crystal	symmetry	case	theory	result
Ra2Rh5B4	Fmmm	(010) surface	DFT-r2SCAN	specific surface energy 0.7 J/m²
tetragonal Pt2Be	I4/mmm	-	DFT-PBE	enthalpy of formation -0.6 eV per atom